First-principles data

| Compound | Space group | Case | Functional | Result |
|---|---|---|---|---|
| PbHg3S2Se2 | Fmm2 | - | PET-OMat-S (machine-learned potential) | average volume per atom 31.0 Å^3/atom |
| WCa2SeO8 | P2/c | - | r²SCAN+rVV10 | calculated smallest direct gap 4.602 eV |
| Ru3Mn | Pmmn | ε_biax = +2.4% in the (001) plane | r2SCAN | longest Mn bond length in the first coordination shell 2.724 Å; out-of-plane strain normal to (001) -1.579 % |
| Co3Ni3Ge2Si4 | Pm | +2.25% shear strain between [100] and [010] | PBEsol | calculated E_gap 0.00 eV |
| Sn2In3PdAg2Cu4 | Pm | - | r2SCAN | a-axis lattice constant 7.616 Å; unit-cell parameter b 4.362 Å; length of lattice vector c 14.28 Å; calculated density 8.241 g/cm³; mean nearest-neighbor separation 2.591 Å; β angle of the conventional unit cell 100.3 degrees |
| GaCo2YCa | Imm2 | - | r2SCAN | θ_D^el 311.3 K |
| CoSc2CGe | C2/m | - | HSE06 | formation energy from the elements -0.36 eV/atom |
| V3Rh2Pt | P4/mmm | - | PBEsol | formation energy from the elements -0.44 eV/atom |